Calculations on Li2Al (C2/m) with rVV10 yield a density of states within about 0.2 eV of the Fermi level of 0.310 states/eV per atom. With SevenNet-0 (machine-learned potential), we obtain for VPd3 (Pm-3m) (+2.4% biaxial strain in the (111) plane, other dimensions held) (remark: not the ground state; without LO-TO splitting) a highest zone-center phonon frequency of 164 cm⁻¹. With rMS-RPBEl, we obtain for rhombohedral Ca2 Ga1 Mg3 (R-3m) a density of states within about 0.4 eV of the Fermi level of 0.597 states/eV per atom. Calculations on orthorhombic ordered Mg$_{0.4}$Cd$_{0.6}$S (Imm2) ((100) in-plane biaxial strain of +2%) with HISS yield a calculated band gap of 3.02 eV. Calculations on hexagonal O1 Zn1 (P6$_{3}$mc) ((11-20) in-plane biaxial strain of -1%) with hybrid DFT (HSE06) yield a calculated smallest direct gap of 2.406 eV, an energy relative to the unstrained cell of 1.481 meV/atom and a mean in-plane stress, positive in tension of -1.959 GPa. In the lab, unstrained O1 Zn1 (wurtzite, P63mc) shows a band gap of 3.2 eV. With PBEsol+D3, we obtain for rhombohedral As1 Cl1 Sr2 (R-3m) ((0001) in-plane biaxial strain of +1%) an energy relative to the unstrained cell of 1.012 meV/atom and a mean in-plane stress, positive in tension of 0.571 GPa. Calculations on orthorhombic Bi1 O4 Ta1 (Pnc2) with sX-LDA yield a calculated band gap of 4.15 eV. Experimentally, Bi1 O4 Ta1 (phase not stated) has a band gap of 2.6 eV. Calculations on orthorhombic Cu1 Nb1 Ni6 (Cmmm) with hybrid DFT (HSE06) yield a volume of 11.4 Å³ per atom. Calculations on tetragonal In3 Li1 P2 Se2 (P-4m2) with DFT (PBEsol) (remark: doubtful) yield a mean electronic relative permittivity of 8.465 and a long-wavelength refractive index (mean over directions) of 2.909. Calculations on kesterite BeCu$_{2}$SnSe$_{4}$ with SevenNet-0 (machine-learned potential) yield a bulk modulus of 62 GPa. Calculations on HfPdPb (F-43m) with DFT (r2SCAN) yield a hole mass (harmonic mean over directions) of 0.383 m_e. With DFT (r2SCAN), we obtain for monoclinic As1 Au2 Cs3 K1 P1 (Pm) ((001) in-plane biaxial strain of +2%) a lattice constant a of 6.601 Å, a lattice constant b of 6.764 Å, a lattice constant c of 6.697 Å, a density of 5.533 g/cm³, a mean distance to the nearest neighbour of 3.014 Å and a shortest distance from Au to its first shell of neighbours of 2.387 Å.